Calculated properties

Crystal	Symmetry	Case	Theory	Remark	Result
IrSi<sub>2</sub>Ta	#31	(100) facet, film 6.2 angstroms in thickness	MACE-MPA-0 (machine-learned potential)	-	surface energy σ 1.39 J m⁻²
Br<sub>3</sub>CsGe	#140	-	DFT-PBE	-	crystallographic density D<sub>x</sub> 4.193 g/cc; average nearest-neighbor distance 3.034 Å; unit-cell edge length a 7.930 Å; c-axis lattice parameter 11.21 Å; average distance between Ge and its 6 nearest neighbours 2.804 Å
PbSiGe2	Cm	(010) surface, 6.3 Å film	DFT (LDA)	-	calculated band gap 0.00 eV
TiGeSi2N4O2	P1	-	DFT-PBEsol	doubtful: it includes the strain energy of another functional's geometry	formation energy from the elements -1.41 eV/atom